Calculated properties

formula  case  theory  result
gaseous In(NH2)3⁺  doublet, cation of: triamidoindium  ωB97X-D3(BJ)  shortest In-N distance (center to ligand) 1.957 Å; longest In-N distance (center to ligand) 2.301 Å; smallest N-In-N angle 99 degrees; largest N-In-N angle 157 degrees
gaseous In(NEt2)3  -  PBE0-D3(BJ)  shortest In-N distance (centre to ligand) 2.035 Å; longest In-N distance (centre to ligand) 2.055 Å; intrinsic atomic orbital charge on the central In 0.97 e; Bader charge on the central In 1.59 e
gaseous In(iPr-amd)3  iPr-amd: N,N'-diisopropylacetamidinato  PBE0-D3(BJ)  shortest In-N distance (centre to ligand) 2.241 Å; longest In-N distance (centre to ligand) 2.269 Å; intrinsic atomic orbital charge on the central In 1.01 e; Bader charge on the central In 1.81 e
gaseous In(NHtBu)3  -  PBE0-D3(BJ)  shortest In-N distance (centre to ligand) 2.026 Å; longest In-N distance (centre to ligand) 2.037 Å; intrinsic atomic orbital charge on the central In 1.01 e; Bader charge on the central In 1.60 e